Calculated properties

compound & space group & functional & C$_{33}$ [GPa] & C$_{44}$ [GPa] & Poisson's ratio from the Hill-averaged bulk and shear moduli & longitudinal sound velocity v$_{l}$ (polycrystalline) [km s⁻¹] & polycrystalline shear wave velocity [km s⁻¹] & Θ$_{D}$ (elastic) [K] \\
\hline
KBiZr$_{2}$O$_{6}$ & R3 & PBEsol & 163.0 & 62.67 & 0.261 & 5.636 & 3.206 & 439.1 \\